DFT results

H in a subsurface interstice of ferromagnetic Ni(100), 1.8 H/nm², most stable site at a depth of 2.15–4.3 Å
functional: RPBE on rescaled rev-vdW-DF2 geometries
energy change per hydrogen atom absorbed from H2 gas (negative if energy is released): 0.21 eV

subsurface Cl_i at the Si/Ti-terminated C54-TiSi2(131) surface, a < b < c axes, 1.4 Cl atoms/nm² coverage, favoured site 2.15 to 4.3 Å below the surface
functional: r²SCAN+rVV10 on rescaled rev-vdW-DF2 geometries
remark: the same calculation in rev-vdW-DF2 missed its lab check on pure metals; a host atom moved far off its site; metastable, as a structure with a displaced host atom lies over 1 eV lower
energy change on inserting one Cl atom into the solid from gaseous HCl with evolution of ½ H2 gas (negative if energy is released): 4.67 eV
E − E(Cl on surface): 6.75 eV

subsurface interstitial C under the Ni/Si-terminated NiSi(010) surface, axes b < a < c, 1.7 C atoms/nm², most stable site up to 2.15 Å deep
functional: RPBE on rescaled rev-vdW-DF2 geometries
remark: the same calculation in rev-vdW-DF2 missed its lab check on pure metals; a host atom moved far off its site
E_abs (C reference: CH4(g) − 2 H2(g), exothermic if < 0): 2.78 eV
E − E(C on surface): 0.70 eV

subsurface interstitial H under the Mo(111) surface, 1.9 H atoms/nm², most stable site 2.15 to 4.3 Å deep
functional: rev-vdW-DF2
energy change per hydrogen atom absorbed from H2 gas (negative if energy is released): 0.49 eV